| compound | symmetry | case | method | result |
|---|---|---|---|---|
| NaCaIr2O6 | Pmmn | - | r²SCAN | formation energy -1.55 eV/atom |
| Mg2FeIr2 | C2/m, monoclinic | - | r²SCAN | bulk modulus 146 GPa |
| NbV3O10 | P21 | compare: mixture | PBEsol against the same mixture relaxed again | energy in PBEsol above the mixture of its competing phases 16 meV per atom |
| Ba2Sr2ZnSc2HfO8Te2 | I-4m2, tetragonal | - | HSE | computed band gap 3.06 eV |
| TaCo2Ru | P4/mmm, tetragonal | - | r²SCAN | density 12.68 g/cm³; energy above competing phases 61 meV/atom; cohesive energy 6.08 eV/atom; states at Fermi level 0.55 per eV per atom |
| CsLa12Zn6Ge5AsO13 | Pm | - | r²SCAN | volume 19.8 Å³/atom |
| Zr5Sn4 | P63/mcm, hexagonal | - | LDA | shear modulus 73 GPa; Young's modulus 183 GPa |
| Li2MgHf2N4 | Pm, monoclinic | - | r²SCAN | volume 11.0 Å³/atom |
| ZnMnMo4O8 | F-43m, cubic | - | r2SCAN+U | formation energy -1.93 eV/atom |
| Zr15WN16 | Im-3m, cubic | - | r²SCAN | formation energy -1.81 eV/atom |
| CsK2 | Fd-3m, cubic | dilute-limit Cu incorporation | r²SCAN | heat of solution of Cu 1.36 eV; heat of solution of Cu at saturation 1.36 eV; change of volume by one atom of Cu -101.6 Å³; excess of the heat at saturation over that from the element 0.00 eV |
| Rb2NaLiCa4I12 | P21/c, monoclinic | - | r2SCAN+rVV10 | volume 39.8 Å³/atom |